crystal	space group	case	theory	remark	result
Ge4SiC	P3m1	at 15 GPa	r²SCAN	-	cell volume per atom 16.2 Å³/atom
Al₄NiCo₅Nb₂	I4/mmm	-	PET-OMat-S (machine-learned potential)	-	bulk modulus K 180 GPa
Lu₃O₄Br	P4/mmm	-	r²SCAN	doubtful: the cell is unstable against strain in DFT	bulk modulus K 66 GPa
IrLi₂AgH₆	P3̄m1	(0001) biaxial strain, ε = -0.5%	r²SCAN	-	cell volume per atom 10.5 Å³/atom